bcc Ta, yttrium substitutional, 3.12% Y-doped
functional: r²SCAN
D(E) averaged from about 0.4 eV below to about 0.4 eV above EF: 1.260 states/eV per atom

NaHgPO4 (Cmcm, No. 63), fluorine atom occupying an oxygen lattice site (site 2 of 2), 1 of 16 replaced
functional: HSE06
computed E_LUMO − E_HOMO: 0.000 eV

LiAgMn2TiSe6 (P312, No. 149)
functional: r²SCAN
enthalpy of formation: -0.91 eV atom⁻¹

B11 TiAu (100), film thickness 8.3 Å
functional: r²SCAN
E_surf: 2.03 J/m²

MnFe3Au8Zn4 (Pm-3m, No. 221)
functional: PBEsol+DMFT
largest long-lived d-shell local moment in the paramagnetic state: 3.659 Bohr magnetons
maximum instantaneous local moment of a d shell: 3.759 Bohr magnetons

titanite-type CaGe2O5 (C2/c)
functional: DD-r2SCANH
computed largest gap near EF: 6.130 eV
computed E_LUMO − E_HOMO: 6.130 eV

CdO (110) (Pm-3n, No. 223), film thickness 8.8 Å
functional: N12
conduction band minimum below the vacuum level: 4.42 eV

Sn4TeSe3 (Pm-3m, No. 221)
functional: HISS
remark: doubtful: the cell and its end members may not have kept one structure
ΔH_mix relative to SnTe (Fm-3m) and SnSe (Fm-3m): 28.82 meV/atom